Simulation summary

## Al₆Te₃SeS₂, 2D slab
DFT (r2SCAN) results
heat of formation: -0.6 eV per atom

## Y3In2Al3N8 (space group Cm)
DFT (PBEsol) results
heat of formation: -1.0 eV per atom

## ZrSiSe (space group P4/nmm)
MACE-MPA-0+D3(BJ) (machine-learned potential) results
heat of formation: -1.2 eV per atom

## K2Ag2TiTe4 (space group P42/mcm)
DFT (r2SCAN) results
heat of formation: -0.8 eV per atom

## Cu3Al (space group Pmmn)
DFT (LDA) results
remark: doubtful: it includes the strain energy of another functional's geometry
heat of formation: -0.2 eV per atom
measured: Cu3Al (phase not stated): formation enthalpy = -0.182 eV/atom (298 K)

## Nb₃HfO₈ (space group Immm)
optB88-vdW results
remark: doubtful: it includes the strain energy of another functional's geometry
heat of formation: -3.2 eV per atom

## AgTe3 (space group Im-3m)
r²SCAN+D4 results
heat of formation: 0.0 eV per atom

## Pt₄GeSi₃ (space group Pm)
DFT (PBE) results
heat of formation: -0.6 eV per atom

## Ge₅C₃ (space group P4̄3m)
DFT (PBEsol) results
heat of formation: 0.6 eV per atom

## K3B2Ta2NbO12 (space group Amm2)
DFT (PBE) results
remark: doubtful: it includes the strain energy of another functional's geometry
heat of formation: -2.6 eV per atom

## BiSb5Te9 (space group Cm)
r²SCAN+D3(BJ) results
heat of formation: -0.2 eV per atom

## InAl3AsPSb2 (space group Cm)
PBE+D3 results
heat of formation: -0.3 eV per atom